Computed values

Compound  Space group  System  Theory  Remark  Result
(101)-oriented U2N2Te surface  I4/mmm, no. 139  11.0 Å film  LDA  -  net spin moment 0.8 Bohr magnetons per atom
Gd2O3  C2/m  -  ωB97X  -  net spin moment 2.8 Bohr magnetons per atom
Sc2FeIn  P4/mmm, no. 123  -  HSE06  -  theoretical band gap E_g 0.0 eV
(110)-oriented ScZrRuFe surface  F-43m, no. 216  4.5 Å film  r2SCAN  -  net spin moment 0.5 Bohr magnetons per atom
Ti4CO  I41md  (110) surface, 9.9 Å film  HISS  doubtful: it includes the strain energy of another functional's geometry  surface energy σ 2.9 J/m^2
(100)-oriented BaMgAg surface  P4/nmm, no. 129  4.7 Å film  PBEsol  -  density of states within about 0.2 eV of the Fermi energy 0.704 states/eV per atom
1T-vanadium(IV) sulfide  P-3m1, no. 164  tin atom occupying a vanadium lattice site (Sn_V), 1 in 9  rVV10  -  density of states within about 0.4 eV of the Fermi energy 0.643 states/eV per atom; maximum local spin moment 0.001 μB; degree of spin polarisation around E_F 4.22 %
Na4UO5  I4/m  V substituting for U, 1 in 4  HSE06  -  theoretical largest E_g near the Fermi energy 2.367 eV; theoretical E_LUMO − E_HOMO 1.555 eV; net magnetic moment of the simulation cell (spin only) 1 μB; maximum local spin moment 0.260 μB
Fr4TiSe4  I-42m, no. 121  neutral titanium monovacancy (V_Ti), 36-atom cell  r2SCAN  doubtful  maximum local spin moment 0.845 μB
Ir2SnPb  Amm2, no. 38  -  MACE-MPA-0 (machine-learned potential)  -  mean atomic volume 21 Å^3/atom
Nb6RhNi  Pm-3, no. 200  neutral niobium-on-nickel antisite (Nb_Ni), 32-atom cell  r2SCAN  -  density of states within about 0.4 eV of the Fermi energy 0.874 states/eV per atom
Rb2NaRuF6  Fm-3m  (110) surface, 12.0 Å film  r2SCAN  -  net spin moment 0.1 Bohr magnetons per atom